Within PBEsol, cubic perovskite PbTiO3 (started as Pm-3m) is found to have a computed minimum direct band gap of 1.560 eV.
monoclinic ordered ZnIn0.5Ga0.5AlO4 (Pm, no. 6) (on the lattice of Cd2InGaAl2O8) was studied in PBE0@PBE, where its computed minimum direct band gap equals 3.851 eV.